First-principles data

Q: What does DFT (r2SCAN) give for the (100) BaZnAlSi2 surface (I-4m2) (film 6.7 angstroms in thickness)?
A: The mean distance to the nearest neighbour is 2.698 Å, the distance between the film's outermost nuclei is 4.777 Å and the shortest distance between two atoms is 2.493 Å.

Task: estimate the BEEF-vdW result for Sc4Pt2AgCu (R-3m).
Answer: density of states within about 0.4 eV of the Fermi level 0.753 states/eV per atom

Task: estimate the hybrid DFT (HSE06) result for the (11-20) LaZnAsN surface (P63mc) (film 4.0 angstroms in thickness) (remark: doubtful: it includes the strain energy of another functional's geometry).
Answer: surface energy 0.72 J/m²

Q: What does r2SCAN+D3(BJ)+SOC give for a Se substitutional on S (SeS) (site 3 of 4) in PtSTe (Pm) (site fraction 1/16) (remark: doubtful: it includes the strain energy of another functional's geometry)?
A: The substitution energy is 0.05 eV.

Task: estimate the BLYP result for AuSeO4 (I-4).
Answer: calculated band gap 0.00 eV

Task: estimate the DFT (PBEsol) result for a neutral W-on-Co antisite in Sr2CoWO6 (P21/c) (40-atom cell).
Answer: density of states within about 0.4 eV of the Fermi level 0.315 states/eV per atom, spin polarisation near the Fermi level -35.18 %, net spin moment of the cell 8.487 μB and largest spin moment on one atom 2.322 μB

Task: estimate the DFT (PBEsol) result for L12 Fe3Ni.
Answer: volume 10.7 Å³ per atom

Q: What does DFT (r2SCAN) give for the (100) BaCaGe surface (Pnma) (film 8.5 angstroms in thickness)?
A: The mean distance to the nearest neighbour is 3.084 Å, the distance between the film's outermost nuclei is 7.438 Å and the shortest distance between two atoms is 2.893 Å.

Task: estimate the DFT-LDA result for a La substitutional on Ba (LaBa) in BaPbSn2O6 (Pmm2) (site fraction 1/4) (remark: doubtful: it includes the strain energy of another functional's geometry).
Answer: substitution energy -0.89 eV

Q: What does DFT (r2SCAN) give for a Bi substitutional on Ti (BiTi) in gamma-CuTi-type TiAg (site fraction 1/16)?
A: The density of states within about 0.4 eV of the Fermi level is 0.574 states/eV per atom.

Task: estimate the DFT (PBEsol) result for an Ir substitutional on Pb (IrPb) in lead dioxide (Pnma) (site fraction 1/8).
Answer: density of states within about 0.4 eV of the Fermi level 0.101 states/eV per atom

Q: What does HSE12 give for the neutral C interstitial (C_i) in TiPdNi4 (F-43m) (24 atoms/cell)?
A: The density of states within about 0.4 eV of the Fermi level is 0.444 states/eV per atom.

Task: estimate the DFT (r2SCAN) result for the (100) Na2ZnPH surface (P21/m) (film 6.0 angstroms in thickness).
Answer: ionization potential 2.23 eV

Q: What does hybrid DFT (HSE06) give for HfNb2CN2 (I4mm)?
A: The density of states within about 0.2 eV of the Fermi level is 0.233 states/eV per atom.

Task: estimate the DFT (r2SCAN) result for the (11-20) Zr2Ti2CN3 surface (R3m) (film 6.3 angstroms in thickness).
Answer: density of states within about 0.2 eV of the Fermi level 0.390 states/eV per atom

Q: What does HISS give for the (001) V2W5 surface (C2/m) (film 13.7 angstroms in thickness)?
A: The density of states within about 0.2 eV of the Fermi level is 0.491 states/eV per atom.